First-principles data

perovskite KNbO3 ((001) film at -1% biaxial strain, space group Cm, pseudocubic axes a ≤ b) was studied in r2SCAN+rVV10 (remark: not checked against measurements; functionals give different space groups), where its mean polar displacement of Nb along a equals 0.060 Å, its mean polar displacement of Nb along b equals 0.060 Å and its mean polar displacement of Nb along c equals 0.164 Å.